DFT results

| crystal | space group | case | method | remark | result |
|---|---|---|---|---|---|
| In2Ga2AlAs5 | Cm, no. 8 | In(As)⁰ (site 2 of 5), 30-atom supercell | DFT (PBEsol) | - | calculated gap between filled and empty levels 0.000 eV |
| Nb3Mo4 | C2/m, no. 12 | (001) surface plane, 21.3 Å thick layer | DFT (LDA) | - | work function 3.36 eV |
| BN | P-6m2, no. 187 | two-dimensional (2D) nanosheet, 3-layer | DFT (r2SCAN) | - | mean electron effective mass 0.49 m_e |
| GeSiN2O | Cm | (010) surface, 8.9 Å film | WC | - | electron affinity 4.61 eV |
| Cs2CuNbSe4 | Fddd | (100) surface, 7.2 Å film | SevenNet-l3i5+D3(BJ) (machine-learned potential) | - | surface energy 0.78 J/m2 |
| Ta3MoSe8 | P1, no. 1 | v(Ta)⁰ (site 1 of 3), supercell size: 24 atoms, reference: pure elements | PBE+D3(BJ) | - | formation energy 4.01 eV |
| Li2PdGa | F-43m, no. 216 | (110) surface plane, 10.6 Å thick layer | DFT (PBE) | - | calculated band gap 0.00 eV |
| CoNiSi4 | P4/mmm, no. 123 | (101) surface plane, 12.3 Å thick layer | PBE+rVV10L | - | density of states within about 0.2 eV of the Fermi level 0.262 states/eV per atom |
| TiNbSiGe | Cm | (010) surface, 3.6 Å film | DFT (r2SCAN) | - | surface energy 1.68 J/m2 |
| Hf3ZrS5Se3 | Cm, no. 8 | - | PBE+D3(BJ) | - | formation energy -1.55 eV/atom |
| hexagonal Rb3As | - | (0001) surface plane, 5.4 Å thick layer | DFT (r2SCAN) | - | surface energy 0.19 J/m2 |
| MgPtZn | Imma, no. 74 | - | DFT (r2SCAN) | - | density of states within about 0.4 eV of the Fermi level 0.270 states/eV per atom |
| CoPdAs | Pnma, no. 62 | (010) surface plane, 3.7 Å thick layer | DFT (PBEsol) | doubtful: it includes the strain energy of another functional's geometry | surface energy 1.64 J/m2 |
| Hf2SSe2Te | - | two-dimensional (2D) nanosheet | DFT (r2SCAN) | - | ionization energy 5.28 eV |
| Sn3SiGe4 | P3m1 | - | DFT (PBE) | - | density of states within about 0.4 eV of the Fermi level 0.090 states/eV per atom |
| Mg2ZnO3 | P-3m1, no. 164 | (10-10) surface plane, 5.2 Å thick layer | PBE+D3(BJ) | - | electron affinity 4.23 eV |